Calculated properties

We ran r²SCAN+rVV10 on C13H16Cl2N4O4S [P-1] and found that its shortest C–Cl distance is 1.73 Å.

We ran r²SCAN on Mg6Ga2Al [C2/m, monoclinic] and found that its mean atomic volume is 19.8 Å³/atom.

We ran r²SCAN on SrPdGa2Si [Imm2] and found that its mean Sr Bader volume is 18.0 Å3, its mean Pd Bader volume is 21.8 Å3, its mean Ga Bader volume is 18.4 Å3 and its mean Si Bader volume is 20.3 Å3.

When SrLa2Ni2 [P4/mbm] is calculated with r²SCAN, the density of states at the Fermi level is 0.95 per eV per atom.